DFT results

Compound, Space group, Case, Method, Remark, Result
LuLaO2, "R-3m, rhombohedral", "(11-20)-oriented surface, film thickness 10.1 Å", SG4, -, density of states within about 0.2 eV of the Fermi level 0.461 states/eV per atom
ordered W0.4Mo0.6SSe, "Cm, monoclinic", "atomically thin sheet, 2 monolayers", optB88-vdW, doubtful, ionization potential 5.5 eV
A15 Nb3Si, "Pm-3n, cubic", "Mo substitutional on Si, substituted fraction x = 1/8", HSEsol, -, density of states within about 0.4 eV of the Fermi level 0.725 states/eV per atom
HfAgZn, "P-62m, hexagonal", "neutral Ag vacancy (next to 2 Ag, 6 Hf and 3 Zn), supercell of 27 atoms", r²SCAN, -, mean outward shift of the defect site's first shell of neighbours -0.065 Å; largest shift of a host atom 0.187 Å
Ca2Pd7GaP3, "I-4m2, tetragonal", "neutral Pd-on-P antisite (4-fold site), 26-atom supercell, elemental reference states", TM, doubtful: it includes the strain energy of another functional's geometry, defect formation energy 3.0 eV
MgLa2, Cmcm, "(100) surface, 5.7 Å film", HSE, doubtful: it includes the strain energy of another functional's geometry, surface energy 0.8 J/m²
HfSnO4, "Pmmm, orthorhombic", "neutral Hf vacancy (site 2 of 2), supercell of 24 atoms", GGA-PBEsol, -, net spin moment of the cell 4 μB; largest spin moment on one atom 0.811 μB
ordered In0.2Ga0.8P0.2As0.8, "R3m, rhombohedral", "(11-20)-oriented surface, film thickness 4.0 Å", r²SCAN+D3(BJ)-ATM, -, ionization potential 5.5 eV
La3RuSn, "P21/m, monoclinic", "(0 1 0)-oriented surface, film thickness 3.6 Å", GGA-PBEsol, -, surface energy 1.0 J/m²
Ca2MnBiO6, "C2/m, monoclinic", "(0 1 0)-oriented surface, film thickness 8.3 Å", r²SCAN+rVV10, not the ground state, net moment 0.3 μB per atom
CaRuB, "P4/nmm, tetragonal", -, PBEsol+DMFT, -, calculated band gap 0.0 eV
Sr3Ir2Ga4, "C2/m, monoclinic", "(0 1 0)-oriented surface, film thickness 4.5 Å", HSE, doubtful: it includes the strain energy of another functional's geometry, surface energy 0.8 J/m²
SrLa2Ni9, "R-3m, rhombohedral", "neutral Ni vacancy (site 2 of 3), supercell of 36 atoms", r²SCAN, doubtful, net spin moment of the cell 4.458 μB
TaV3Mo2Os2, "Pn-3m, cubic", -, SevenNet-l3i5 (machine-learned potential), -, volume 15 Å³ per atom
VCu7Ru, "Imm2, orthorhombic", -, GGA-PBEsol, -, volume 12 Å³ per atom
Co2B, "I4/mcm, tetragonal", "Ge substitutional on Co, substituted fraction x = 1/16", r²SCAN, doubtful, substitution energy 1.3 eV